Compound; Case; Theory; Remark; N 1s XPS chemical shift referenced to the N atom bonded to N and 2 H in the free N2H4 molecule [eV]
bare monoclinic HfO2(-111); N atom (bonded to 2 H and N, and to Hf of the surface) of intact adsorbed N2H4, coverage 0.76 per nm²; HSE06 ΔSCF on r2SCAN+rVV10 geometries; not checked against measurements; 1.17